DFT results

| Formula | Space group | System | Functional | Result |
|---|---|---|---|---|
| Y2BeSi3 | P6/mmm | (11-20) surface | r²SCAN | surface energy 1.36 J/m² |
| intermetallic WTc2Co9 | P-3m1 | spin-restricted | r²SCAN | formation enthalpy 0.29 eV atom⁻¹ |
| Hf2TiN (hafnium titanium nitride) | Immm | - | r²SCAN | rigidity modulus 90 GPa; Young's modulus 229 GPa |
| Ta4Mn5CoAl2 | Amm2 | (111) surface | r²SCAN | surface energy 2.66 J/m² |
| Cs2SbH | Cmcm | - | r²SCAN+rVV10 | atomic volume 38.0 Å³ per atom |
| SrZnSn5 | P1 | - | r²SCAN | formation enthalpy -0.23 eV atom⁻¹ |
| In2RuO6 (indium ruthenium oxide) | Pbcn | - | r²SCAN | magnetic moment per atom 0.00 μB per atom |
| AuCAs | P-1 | - | r²SCAN+rVV10 | formation enthalpy 0.06 eV atom⁻¹ |